DFT results

Task: estimate the r2SCAN+rVV10 result for LiSrP(11$\bar{2}$0) surface (P6$_3$/mmc).
Answer: specific surface energy 0.88 J m-2

Q: What does r2SCAN+D4 give for AgP3Se6 (C2)?
A: The total magnetic moment per atom is 0.00 Bohr magnetons per atom.

Q: What does r2SCAN give for YTi$_5$N$_4$(11$\bar{2}$) surface (C2/m)?
A: The workfunction is 2.91 eV.

Q: What does derived from HSE06, and from the study of self-trapping (r2SCAN, with the carrier's self-interaction removed), with any spin-orbit correction give for Sr$_6$CaZr(BO$_3$)$_6$ (R$\bar{3}$)?
A: The computed conduction band minimum relative to the small hole polaron level, with any spin-orbit correction to E$_g$ is 3.55 eV.

Task: estimate the r2SCAN result for Rb$_2$NaAu$_2$ (Immm).
Answer: elastic shear modulus 7 GPa and Young's modulus (Y) 17 GPa

Task: estimate the r2SCAN result for the (221) surface of ThFe2Co3 (Cmmm).
Answer: specific surface energy 1.96 J m-2

Q: What does r2SCAN give for ZnAlAsSe (R3m)?
A: The computed minimum direct band gap is 1.99 eV.

Task: estimate the r2SCAN result for CoV16Si7O56 (R-3).
Answer: E$_{form}$ -2.50 eV/atom

Task: estimate the r2SCAN result for NaInSnO4 (Pnma).
Answer: E$_{form}$ -1.88 eV/atom

Task: estimate the PBE0 result for Pb$_8$SnGe$_7$F$_{48}$ (P$\bar{1}$).
Answer: computed band gap 7.22 eV

Task: estimate the r2SCAN result for Ta$_2$Fe$_3$Ga (P6$_3$/mmc).
Answer: minimum site-exchange energy of two unlike atoms 0.63 eV

Q: What does r2SCAN+rVV10 give for K6Si2O7 (P21/c)?
A: The density ρ is 2.68 g/cm³, the formation energy with respect to competing phases is -26 meV atom⁻¹ and the E$_{coh}$ is 4.75 eV/atom.

Q: What does r2SCAN+rVV10 give for AgBiS$_2$ (silver bismuth sulphide) (Pnma)?
A: The E$_{form}$ is -0.29 eV/atom.
In experiments on AgBiS2 (phase not stated), the formation enthalpy is -118.6 kJ/mol (298 K, EMF).

Q: What does the study of a defect in HSE06 (with r2SCAN's lattice and size correction) give for an iron dopant on a zinc site (FeZn) in ZnAl$_2$GeN$_4$ (I$\bar{4}$2m)?
A: The depth of the defect donor level from the conduction band edge (HSE06 hybrid functional) is 2.31 eV and the HSE06-calculated depth ΔE of the deepest defect level from the closer of E$_c$ and E$_v$ is 1.94 eV.

Q: What does RPBE give for HfMoGe(210) surface (Pnma)?
A: The RPBE adsorption energy of N is -1.60 eV.

Task: estimate the r2SCAN result for TiFeB$_3$ (Cmcm).
Answer: total magnetic moment per atom 0.00 Bohr magnetons per atom